Computed values

With PBEsol, we obtain for Zr4Pd5In (P4/mmm) an energy of formation of -0.6 eV per atom.
With PET-OMat-S (machine-learned potential), we obtain for SrCuSb (P63/mmc) an energy of formation of -0.7 eV per atom.